Computed values

Formula, Space group, System, Functional, Surface ionization energy [eV]
β-ferrous selenide(001) surface, P4/nmm, "terminated by Se over 2 Fe, from the bulk band edges", HSE06, 5.69